DFT results

## MgBeH4 (space group Cmcm, no. 63)
HSE06 hybrid DFT results
calculated least direct gap: 4.61 eV
density: 1.16 g/cm³
energy above competing phases: 13 meV/atom

## RbCaSb (space group P4/nmm, no. 129)
HSE06 hybrid DFT results
calculated least direct gap: 2.39 eV

## CsTl2F3 (space group I4/mmm, no. 139)
HSE06 hybrid DFT results
calculated least direct gap: 3.98 eV

## RbGeI3 (space group Pna21)
r²SCAN+rVV10 results
calculated least direct gap: 1.63 eV

## LiBOF2 (space group Pna2_1, no. 33)
DFT (PBE) results
calculated least direct gap: 6.58 eV

## AgInF4 (space group P2_1/c, no. 14)
HSE06 hybrid DFT results
calculated least direct gap: 2.66 eV

## strontium bromide (SrBr2) (space group Pnma, no. 62)
HSE06 hybrid DFT results
calculated least direct gap: 5.64 eV

## Zn3BeS4 (space group I-42m, no. 121)
HSE06 hybrid DFT results
calculated least direct gap: 4.06 eV